DFT results

L21 AlRu2Nb | HSE06 hybrid DFT | density of states N(E) averaged over approximately EF ± 0.4 eV: 0.024 states/eV per atom
Sn5Ge3Si4 (space group Pm), Ga substituting for Si (next to 2 Ge and 2 Si), 1 in 8 | r2SCAN+SOC | density of states N(E) averaged over approximately EF ± 0.4 eV: 0.130 states/eV per atom
Co2Rh3La2B4 (space group Fmmm, #69), neutral rhodium-on-lanthanum antisite (RhLa), 33 atoms per supercell | WC | density of states N(E) averaged over approximately EF ± 0.4 eV: 0.373 states/eV per atom
MoTa5N6 (space group P31m, #157), substitutional carbon impurity at the nitrogen site (CN) (next to 5 Ta), 1 out of 18 | DFT (PBEsol) | density of states N(E) averaged over approximately EF ± 0.4 eV: 0.231 states/eV per atom
MoW4Nb2Ta (space group Pmmm, #47), neutral tungsten-on-niobium antisite (WNb), 32 atoms per supercell | r2SCAN meta-GGA | density of states N(E) averaged over approximately EF ± 0.4 eV: 0.477 states/eV per atom
Pd4Sr2GeAs3 (space group P-4m2, #115) | r2SCAN+rVV10 | density of states N(E) averaged over approximately EF ± 0.4 eV: 0.493 states/eV per atom
Zr2CoGe2 (space group C2/m) | HSE06 hybrid DFT | density of states N(E) averaged over approximately EF ± 0.4 eV: 0.448 states/eV per atom
In2BiAg2Au3 (space group Fmmm, #69) | HSE06 hybrid DFT | density of states N(E) averaged over approximately EF ± 0.4 eV: 0.270 states/eV per atom
Co9WNbTa (space group Amm2, #38), neutral tantalum-on-cobalt antisite (TaCo) (next to 8 Co, 2 Nb, 1 Ta and 1 W), 24 atoms per supercell | optB86b-vdW | density of states N(E) averaged over approximately EF ± 0.4 eV: 0.903 states/eV per atom
Al2Mo5Ti (space group P-4m2, #115), substitutional germanium impurity at the aluminum site (GeAl), 1 out of 8 | vdW-DF2 | density of states N(E) averaged over approximately EF ± 0.4 eV: 0.627 states/eV per atom
MgAg6Al (space group P4/mmm) | r2SCAN meta-GGA | density of states N(E) averaged over approximately EF ± 0.4 eV: 0.269 states/eV per atom
Zn3AuNiPtZr3 (space group P3, #143) | DFT-LDA | density of states N(E) averaged over approximately EF ± 0.4 eV: 0.622 states/eV per atom
SnPtRuSc (space group I-4m2, #119), neutral scandium-on-tin antisite (ScSn), 32 atoms per supercell | DFT (PBEsol) | density of states N(E) averaged over approximately EF ± 0.4 eV: 0.325 states/eV per atom
Ga2Al2InAu3Ca2 (space group I2_12_12_1, #24) | DFT (PBEsol) | density of states N(E) averaged over approximately EF ± 0.4 eV: 0.401 states/eV per atom | mixing energy relative to Ca2Au3InGa4 and Ca2Au3InAl4 in the P-4m2 structure: -0.636 meV/atom
AgAu2Pd5 (space group Pbam, #55), substitutional cadmium impurity at the silver site (CdAg), 1 out of 4 | HSE06 hybrid DFT | density of states N(E) averaged over approximately EF ± 0.4 eV: 0.551 states/eV per atom
Pt3B (space group P6_322, #182), substitutional carbon impurity at the boron site (CB), 1 out of 6 | SCAN | density of states N(E) averaged over approximately EF ± 0.4 eV: 0.422 states/eV per atom
Pd4Ca2PAs3 (space group P-4m2, #115) | HSE12 | density of states N(E) averaged over approximately EF ± 0.4 eV: 0.348 states/eV per atom
Pd2PtY3Mg3 (space group P31m, #157), substitutional tin impurity at the magnesium site (SnMg), 1 out of 9 | r2SCAN+SOC | density of states N(E) averaged over approximately EF ± 0.4 eV: 0.639 states/eV per atom
Al2Mg6Ba (space group P4/mmm, #123), substitutional gold impurity at the magnesium site (AuMg) (14-fold site), Au doping level: 4.17% | HSE06 hybrid DFT | density of states N(E) averaged over approximately EF ± 0.4 eV: 0.357 states/eV per atom
Ta3B2 (space group P4/mbm, #127) | r2SCAN+rVV10 | density of states N(E) averaged over approximately EF ± 0.4 eV: 0.265 states/eV per atom
Sr6PdZn (space group P-31c), Ag substituting for Pd, 1 in 4 | DFT (PBEsol) | density of states N(E) averaged over approximately EF ± 0.4 eV: 0.967 states/eV per atom
W2Ta2S3Se5 (space group P3m1, #156), neutral selenium-on-tungsten antisite (SeW) (site 1 of 2), 48 atoms per supercell | optB88-vdW | density of states N(E) averaged over approximately EF ± 0.4 eV: 0.419 states/eV per atom
CoSrGe2 (space group R-3m, #166), neutral germanium-site vacancy (VGe), 32 atoms per supercell | r2SCAN meta-GGA | density of states N(E) averaged over approximately EF ± 0.4 eV: 0.529 states/eV per atom | degree of spin polarisation around EF: -39.78 % | maximum spin magnetic moment on a single atom: 1.183 Bohr magnetons
RhIrY2 (space group P4/mmm, #123), substitutional platinum impurity at the rhodium site (PtRh), 1 out of 8 | HSE06 hybrid DFT | density of states N(E) averaged over approximately EF ± 0.4 eV: 0.344 states/eV per atom
B2 PdAl (space group Pm-3m), Fe substituting for Pd, 1 in 16 | HSE06 hybrid DFT | density of states N(E) averaged over approximately EF ± 0.4 eV: 0.291 states/eV per atom | degree of spin polarisation around EF: -3.05 % | M_tot per cell: 2.494 Bohr magnetons | maximum spin magnetic moment on a single atom: 2.396 Bohr magnetons
ZnPt6Sc (space group P4/mmm, #123), substitutional mercury impurity at the zinc site (HgZn), 1 out of 4 | DFT-LDA | density of states N(E) averaged over approximately EF ± 0.4 eV: 0.711 states/eV per atom
SnZn8Cu4 (space group C2/m, #12), substitutional aluminum impurity at the zinc site (AlZn) (14-fold site), 1 out of 16 | HSE06 hybrid DFT | density of states N(E) averaged over approximately EF ± 0.4 eV: 0.254 states/eV per atom
FeMnNi2 (space group P4/mmm, #123) | DFT (PBEsol) | density of states N(E) averaged over approximately EF ± 0.4 eV: 1.299 states/eV per atom | degree of spin polarisation around EF: 23.43 % | maximum spin magnetic moment on a single atom: 2.319 Bohr magnetons | magnetocrystalline anisotropy energy (positive for an easy axis): 0.054 meV/atom | magnetocrystalline anisotropy energy density (positive for an easy axis): 0.803 MJ/m³ | orbital magnetic moment of the most magnetic element: 0.021 Bohr magnetons
Zn2Cu2Ca3Sb4 (space group P-3m1, #164), neutral zinc-on-antimony antisite (ZnSb) (4-fold site), 44 atoms per supercell | HSE06 hybrid DFT | density of states N(E) averaged over approximately EF ± 0.4 eV: 0.141 states/eV per atom
NiAs-type CuSn | SG4 | density of states N(E) averaged over approximately EF ± 0.4 eV: 0.297 states/eV per atom
delafossite PdCoO2 (space group R-3m), Hf substituting for Pd, 1 in 7 | vdW-DF2 | density of states N(E) averaged over approximately EF ± 0.4 eV: 0.293 states/eV per atom
Bi3Sr7O2 (space group I4/mmm, #139), substitutional lead impurity at the strontium site (PbSr) (site 3 of 3), 1 out of 14 | rev-vdW-DF2 | density of states N(E) averaged over approximately EF ± 0.4 eV: 0.294 states/eV per atom